First-principles data

rev-vdW-DF2 predicts that MoO2Cl2 adsorbed on Si-terminated tetragonal MoSi2(112) precovered with 7.3 O per nm² (1.24 nm² cell) (remark: the surface itself rearranges; an adsorbed state may be short-lived; it may split as it lands; the layer has a lower arrangement that the search missed; may include a further rebuilding of the surface) has a longest Mo-O bond length in the adsorbate of 2.12 Å.